Formula; Symmetry; Case; Functional; Remark; Result
K2NaGaH6; Fm-3m; -; HSE; doubtful: the cell and its end members may not have kept one structure; energy of mixing from K3GaH6 and Na3GaH6 in the Fm-3m structure -68.05 meV/atom
LiBa3Ta2O9; P-3m1; neutral O vacancy (next to 1 Li and 1 Ta), 30-atom cell, from the pure elements; r²SCAN; -; formation energy -0.4 eV
Au3Ag2In3; C2/m; Pb substituting for In (next to 4 Ag and 6 Au), 1 in 9; MS-B86bl; -; density of states within about 0.4 eV of the Fermi level 0.299 states/eV per atom
Rb2CuF5; P4/mmm; -; vdW-DF-cx; -; largest spin moment on one atom 0.822 μB
palmierite-type Sr3V2O8; -; strontium-site rhodium (10-fold site), 1 out of 6; BLYP; doubtful: it includes the strain energy of another functional's geometry; substitution energy 8.9 eV
Co5NiAl6; Immm; -; PET-OMat-S (machine-learned potential); -; formation energy -0.6 eV/atom
PdAg4Zn5; P4/mmm; -; r²SCAN; -; volume 15 Å³/atom
Hf4AlP; P4/mcc; hafnium-site titanium, 1 out of 16; GGA-PBEsol; -; density of states within about 0.4 eV of the Fermi level 0.638 states/eV per atom
FrNbF6; R-3; -; TM; doubtful; mean electron effective mass 6.53 m_e
Pt3Cu2; P4/m; neutral Cu vacancy, 30-atom cell; GGA-PBEsol; -; density of states within about 0.4 eV of the Fermi level 0.972 states/eV per atom
alpha-Ta2C; P-3m1; Ge substituting for C, 1 in 9; HSE; -; density of states within about 0.4 eV of the Fermi level 0.221 states/eV per atom
(1 1 0) RbCrCl3 surface; C2/c; 12.0 Å thin film; r²SCAN; not the ground state; net magnetic moment 0.8 μB/atom